Simulation summary

crystal & symmetry & system & method & result \\
\hline
Al$_3$As$_2$Sb(10$\bar{1}$0) surface & P6$_3$mc & 3.6 Å thick layer & WC & electron affinity 3.4 eV \\
AgCuAl$_2$Te$_4$ & I-42m, No. 121 & - & DFT-PBEsol & elastic Debye temperature 213.6 K \\